hexagonal HfNb₂ [P6̄m2] | MACE-MPA-0 (machine-learned potential) | enthalpy of formation 0.22 eV per atom